harmonic transition-state theory on RPBE//rev-vdW-DF2 run on the reaction Co(iPr-amd)* + H* → Co* + HiPr-amd* on Si-terminated CoSi2(111), HiPr-amd: N,N'-diisopropylacetamidine, iPr-amd: N,N'-diisopropylacetamidinate (remark: the saddle is only one stage's, and another may be higher; DFT didn't follow the whole path) finished: log10 of the forward rate constant in s⁻¹ (200 °C, per site at unit coverages) = 2.0, log10 of the forward rate constant in s⁻¹ (300 °C, per site at unit coverages) = 4.0, log10 of the forward rate constant in s⁻¹ (400 °C, per site at unit coverages) = 5.3, log10 of the backward rate constant in s⁻¹ (300 °C, per site at unit coverages) = 8.9
harmonic transition-state theory on RPBE//rev-vdW-DF2 run on CH3C(C)C(C)CH(ads) → CH3CC(ads) + CHCC(ads) on Ru(10-11) finished: log10 of the forward rate constant in s⁻¹ (200 °C) = 5.2, log10 of the forward rate constant in s⁻¹ (300 °C) = 6.6, log10 of the forward rate constant in s⁻¹ (400 °C) = 7.7, log10 of the backward rate constant in s⁻¹ (300 °C, per site at unit coverages) = 0.9
harmonic transition-state theory on r2SCAN+rVV10//rev-vdW-DF2 run on fragmentation of cyclo[C(CH2CH3)(SiCl)CHCHCHCH] into ethylcyclopentadienyl and SiCl (all species adsorbed) on the Ru/Si-terminated (110) plane of RuSi in its CsCl-type phase (remark: the same calculation in rev-vdW-DF2 missed its lab check on barriers) finished: log10 of the forward rate constant in s⁻¹ (200 °C) = 6.0, log10 of the forward rate constant in s⁻¹ (300 °C) = 7.4, log10 of the forward rate constant in s⁻¹ (400 °C) = 8.3, log10 of the backward rate constant in s⁻¹ (300 °C, per site at unit coverages) = 7.4
harmonic transition-state theory on optB88-vdW//rev-vdW-DF2 run on MoO2(C2H4)I(ads) → MoO2I(ads) + C2H4(ads) on Mo(110) (remark: the same calculation in rev-vdW-DF2 missed its lab check on barriers) finished: log10 of the forward rate constant in s⁻¹ (200 °C) = 6.5, log10 of the forward rate constant in s⁻¹ (300 °C) = 7.7, log10 of the forward rate constant in s⁻¹ (400 °C) = 8.5